PBEsol+D3 run on Sr6Li2SbAsO12 (R-3, no. 148) (remark: doubtful: it includes the strain energy of another functional's geometry) finished: excess enthalpy over a mechanical mixture of R-3c LiSr3SbO6 and R-3c LiSr3AsO6 = 1.872 meV per atom